When the C–S complex (CN–SN) in cubic boron nitride (F-43m) (ground-state configuration in each charge state) is calculated with r2SCAN meta-GGA (remark: not checked against measurements), the relaxation volume (charge 0) is 11.1 Å³, the slope of the formation energy with tensile biaxial strain in the (001) plane (charge 0, minimum over orientations) is -426 meV/%, the slope of the formation energy with tensile biaxial strain in the (001) plane (charge 0, maximum over orientations) is -424 meV/%, the slope of the formation energy with tensile strain under uniaxial stress along [110] (charge 0, minimum over orientations) is -218 meV/% and the slope of the formation energy with tensile strain under uniaxial stress along [110] (charge 0, maximum over orientations) is -209 meV/%.
When the etch step (*Ge)2(*GeH)Ge(OH) + HBr(g) → (*Ge)2(*GeH)GeBr + H2O(g) (HBr replacing OH) on Ge(100)-(2×1), with one OH and one H on each dimer, and every OH on the same side of the row (at the Ge that starts bonded to O at 1.80, Ge at 2.44, Ge at 2.45 and Ge at 2.52 Å, whose 1.80 Å bond breaks, 1.28 nm² cell) is calculated with transition-state theory on HSE06-D3(BJ)//r²SCAN+rVV10 with a CCSD(T) cluster correction (remark: r2SCAN+rVV10 missed its lab check on barriers; a higher saddle may lie on the way; the saddle covers only a later part of the step), the log10 of the rate of crossing the barrier in s⁻¹ (from the gas at 1 Torr, per free site, 600 °C) is 4.3.
We ran PBEsol ΔSCF on r²SCAN+rVV10 geometries on a C atom (in C8H25HfN4; bonded to 3 H and N; one of 8 alike) of reacted Hf(NMe2)4 (split into C6H18HfN3 (on O) and C2H7N (with H from the slab, with no bond to the surface)) on GaN(10-10) surface with every topmost Ga capped by one OH and every topmost N by one H (1.01 nm⁻² coverage) (remark: not checked against measurements; other products may be lower) and found that its core-level C 1s binding-energy shift (relative to C bonded to 3 H and N in gaseous Hf(NMe2)4, a mean over 8 such atoms) is -0.99 eV.
When substitutional Os on the Al site (OsAl) in wurtzite aluminum nitride (charge -1, spin 1, about C3v symmetry, nucleus: Al with 4 N at 1.88 to 1.90 Å, 5.42 Å from the atom with the most spin, mean of 3 alike) is calculated with DD-PBE0 on HSE06 geometries, the quadrupole coupling eQVzz/h of ²⁷Al is 2.13 MHz and the net spin on the atom (in its Voronoi cell) is 0.002 electrons.
When a surface O atom (bonded to H and Hf, and to Mg of the adsorbate; level with the adsorbate-free surface's top heavy atom) beside the adsorbed product of the step O-H* + MgCp2 → O-Mg(C5H5)* + CpH on hydroxylated monoclinic HfO2(-111), with 2.3 terminal OH, 2.3 bridging OH and 2.3 H2O per nm² (coverage 0.76 per nm²) is calculated with r²SCAN on r²SCAN+rVV10 geometries (remark: the product may have lower forms), the Bader charge of O (ground state) is -1.39 e and the Bader charge of O (with the core hole, counting its charge) is -0.88 e.
We ran r²SCAN on r²SCAN+rVV10 geometries on a C atom (in a molecule with no bond to the surface; bonded to 2 H and 2 C) of intact adsorbed Si(nPr)(OMe)3 on trimethylsilylated α-cristobalite SiO2(101) (2.4 OSiMe3/nm², 2.4 OH/nm²) (0.61 nm⁻² coverage) (remark: one of several forms of this termination) and found that its Bader charge of C (ground state) is 0.06 e, its Bader charge of C (with the core hole, counting its charge) is -1.07 e and its adsorbate's gain of Bader electrons with the core hole (which overstates the charge transfer) is 0.05.
We ran optB86b-vdW on r²SCAN geometries on Be diffusion via vacancies in cubic tantalum carbide (Fm-3m) (occupying the C lattice site, associated with a missing C atom) (remark: not checked against measurements) and found that its solute-vacancy binding energy (positive if they attract) is 0.06 eV.
When Te_Se–V_Se complex with both defects in the same Se plane of free-standing monolayer 2H-WSe2 is calculated with HSE06 hybrid DFT (remark: not checked against measurements), the binding energy (positive if they attract) (between neutral defects) is 0.04 eV.